{"compound": "BiCd2O6As", "space_group": "Cmc21", "method": "DD-r²SCANH with spin-orbit coupling", "energy by which the lowest direct gap exceeds the band gap with the DD-r2SCANH functional [eV]": 0.00}
{"compound": "Li4H3F", "space_group": "P3m1", "method": "DD-r²SCANH", "energy by which the lowest direct gap exceeds the band gap with the DD-r2SCANH functional [eV]": 0.16}